Calculated properties

[r2SCAN] hexagonal InLaPt2 (10-13) (P6_3/mmc), outermost layer a half-occupied layer of In, subsurface LaPt2: tensile surface stress averaged over directions = 1.2 N/m
[r²SCAN+rVV10] CuPt-ordered InAs0.5P0.5 (11-20) (R3m), outermost layer In2AsP, subsurface In2AsP: tensile surface stress averaged over directions = 0.5 N/m
[r2SCAN] B2 HfPd (100), outermost layer a half-occupied layer of Pd, subsurface Hf: tensile surface stress averaged over directions = 1.4 N/m
[r2SCAN] orthorhombic LiO5PTi (001), outermost layer a half-occupied layer of O, subsurface Ti, O, P, O, Li2O2, O, P, O, Ti and 4 O: tensile surface stress averaged over directions = 1.1 N/m
[r2SCAN] Fe3Ge (Pm-3m), (111) surface, ending in Fe3Ge over Fe3Ge: tensile surface stress averaged over directions = 3.3 N/m
[r2SCAN] orthorhombic AuNaO2 (010) (Cmcm), outermost layer Na, subsurface 2 O: tensile surface stress averaged over directions = -0.3 N/m
[r2SCAN] Cr2N (P-31m), (11-21) surface, ending in half a plane of N over 3 Cr: tensile surface stress averaged over directions = 0.3 N/m
[r²SCAN+rVV10] Ge2AsTe4 (C2/m), (001) surface, ending in Te over Ge: tensile surface stress averaged over directions = 0.9 N/m
[r²SCAN+rVV10] botallackite (ClCu2H3O3), (121) facet, outermost layer 3 O, subsurface H3Cl: tensile surface stress averaged over directions = 0.5 N/m
[r2SCAN] monoclinic FO3SeY (100) (P2_1/m), outermost layer F, subsurface Se: tensile surface stress averaged over directions = 0.6 N/m
[r2SCAN] tetragonal Cu2DyGe2 (001) (I4/mmm), outermost layer a half-occupied layer of Dy, subsurface Ge: tensile surface stress averaged over directions = 0.5 N/m
[r2SCAN] Sr3Ir2C (C2/c), (111) surface, ending in Sr over Sr and Sr: tensile surface stress averaged over directions = 2.2 N/m